DFT results

crystal; space group; case; functional; remark; result
PtPd5Ag4; No. 123; (110) face, 7.9 Å thick film; HSE06; -; computed band gap 0.00 eV
VMo2S4; No. 2; substitutional Cr on the vanadium site, substitution level 1/4; HSE06; -; "net μ_spin per cell 1 μ_B; highest spin magnetic moment among all atomic sites 3.501 μ_B"
FeCo2Ni; No. 99; -; MEAM (force field); -; "VRH shear modulus G 75.17 GPa; VRH-averaged elastic modulus E 199.8 GPa; elastic stiffness coefficient c11 338.2 GPa; elastic stiffness coefficient c12 90.21 GPa; elastic stiffness coefficient c13 153.4 GPa; elastic stiffness coefficient c33 278.8 GPa"
CaRhPtGa2; No. 129; -; MACE-MPA-0 (machine-learned potential); without LO-TO splitting; top zone-centre optical mode 206 cm-1
InAl3B4As8; No. 8; substitutional O on the As site (site 7 of 8), substitution level 1/24; PBEsol; doubtful: it relaxed to a cell whose proportions differ from the given one's by over 8%; D(E) averaged from about 0.4 eV below to about 0.4 eV above E_F 0.127 states/eV per atom
ScRu3Sn2; No. 164; -; HSE06; doubtful; D(E) averaged from about 0.4 eV below to about 0.4 eV above E_F 0.285 states/eV per atom
Ba2LaHfO6; No. 12; -; PBEsol; -; D(E) averaged from about 0.4 eV below to about 0.4 eV above E_F 0.833 states/eV per atom
Rh3BSn; No. 140; -; r²SCAN; -; mean atomic volume 13.9 Å³/atom
Co4Ni5; I4/mmm; (100) surface, 11.0 Å film; MEAM (force field); -; E_surf 2.00 J/m2
VPdAu; I4mm; (110) surface, 9.7 Å film; MACE-MPA-0 (machine-learned potential); -; E_surf 1.50 J/m2
Y3Sc5N8; No. 8; neutral vacancy on the N sublattice (site 5 of 8), 32-site supercell, all Δμ = 0 relative to the elemental phases; PBEsol; -; formation energy E_f 3.39 eV
Zr3TeSe2; No. 155; -; r²SCAN; -; mean atomic volume 21.6 Å³/atom